DFT results

formula  symmetry  case  method  remark  result
La2TiRuO6  P4/mmm, No. 123  -  SevenNet-l3i5 (machine-learned potential)  -  lowest ω_opt(Γ) (< 0 if imaginary) -138.1 cm^-1
ordered W0.5Mo0.5O3  Fm-3m, No. 225  -  PBEsol  -  enthalpy of formation -2.02 eV atom⁻¹
Li4In2GaSb  R-3m  -  AM05  -  enthalpy of formation -0.30 eV atom⁻¹
Ir2PtRuSi4  Pm  -  PBE  -  enthalpy of formation -0.66 eV atom⁻¹
barium aluminum tantalate  Fm-3m, No. 225  -  SevenNet-0 (machine-learned potential)  -  enthalpy of formation -3.03 eV atom⁻¹
CuCoSeTe  -  sheet  PBE  doubtful  work function 4.63 eV
RbNiMn3O8  C2/m, No. 12  -  PBE+U  -  enthalpy of formation -1.75 eV atom⁻¹
Zn2GeP2Cl2  C2, No. 5  -  PET-OMat-S+D3(BJ) (machine-learned potential)  -  volume 22.1 Å^3/atom
PbSrSn2O6  P4mm, No. 99  -  PBE  -  CBM effective mass 0.22 m₀
W3MoSe8  Pmm2  +1% biaxial strain in the (010) plane  CHGNet 0.3.0+D3(BJ) (machine-learned potential)  -  energy relative to the unstrained structure 2.267 meV per atom; average in-plane normal stress (+ tensile, − compressive) 1.762 GPa
AlBN2  P3m1, No. 156  pressure: 5 GPa  MACE-MPA-0 (machine-learned potential)  -  volume 8.1 Å^3/atom
Cd2SeTe  P3m1  +0.8% biaxial strain in the (0001) plane  LAK  -  computed band-gap energy 0.98 eV
CsPdFeF5  Imma, No. 74  -  PBE+U  -  length of lattice vector a 6.829 Å; b-axis length 7.626 Å; cell parameter along the c axis 10.89 Å
Zr3TaAl2C2  P3m1, No. 156  +1.5% strain applied along the [0001] axis  r2SCAN  -  electronic DOS in a window of about ±0.2 eV centered on the Fermi energy 0.335 states/eV per atom; energy relative to the unstrained structure 2.228 meV per atom; uniaxial stress σ (positive in tension) 3.006 GPa
Nd4Fe16B3C  P-6m2, No. 187  -  PBE  -  length of lattice vector a 5.146 Å; cell parameter along the c axis 13.97 Å
α-quartz GeO2  P3221  -2% biaxial strain in the (10-10) plane  rigid-ion Morse (force field)  -  energy relative to the unstrained structure 1.422 meV per atom; average in-plane normal stress (+ tensile, − compressive) -0.732 GPa
bixbyite yttria  -  +1.2% (001) biaxial strain  PBEsol  -  energy relative to the unstrained structure 2.626 meV per atom; average in-plane normal stress (+ tensile, − compressive) 2.525 GPa
Pt3PdSiGe3  Pm, No. 6  -  PBE  -  electronic DOS in a window of about ±0.2 eV centered on the Fermi energy 0.255 states/eV per atom
Cu2ZnSnS3Se  P1, No. 1  P1 configuration, 42% heteroatomic pairs  r2SCAN  -  volume 20.6 Å^3/atom
Ba2NdIn  Fm-3m, No. 225  -  r2SCAN  -  electronic DOS in a window of about ±0.2 eV centered on the Fermi energy 2.007 states/eV per atom; average Fermi velocity 1.181 10⁵ m/s; spin polarization P close to the Fermi level 77.47 %; max. atomic spin moment ms 3.383 μ_B
TiSn2S5Se  P3m1  +2.25% uniaxial strain along [0001]  HSEsol  doubtful: the step to a band edge, which was taken from another method's bands, may not hold here  computed minimum direct band gap 0.875 eV
ordered PbHf0.5Ti0.5O3  P4/mmm, No. 123  -  SevenNet-l3i5 (machine-learned potential)  -  isotropic shear modulus μ (Hill approximation) 83.65 GPa; VRH-averaged elastic modulus E 215.4 GPa; elastic stiffness c11 281.5 GPa; elastic stiffness c12 126.9 GPa; elastic stiffness c13 102.7 GPa; elastic stiffness c33 295.2 GPa
EuMnSb2  I4/mmm, No. 139  -  PBE  not the ground state  enthalpy of formation -0.50 eV atom⁻¹
Al6P4AsSb  Cm  -  SevenNet-0 (machine-learned potential)  -  lowest ω_opt(Γ) (< 0 if imaginary) 65.21 cm^-1